Q: What does DD-PBE0 give for low-density amorphous InGaZnO$_4$ (mass density 5.24 g/cm³) containing an O_i defect (Fermi energy at E$_C$, chemical potential set by ½O$_2$) (remark: a learned potential made the glass; not checked against measurements, and a related check on crystals missed)?
A: The standard deviation of the defect formation energy across sites (q = 0) is 0.21 eV and the standard deviation of the defect formation energy across sites (q = -2) is 0.44 eV.